First-principles data

Compound  Symmetry  Method  Remark  Mixing enthalpy with respect to Fmm2 BN and Fmm2 BP [meV/atom]
B$_{4}$P$_{3}$N  Imm2, No. 44  rVV10  doubtful: the cell and its end members may not have kept one structure  175.4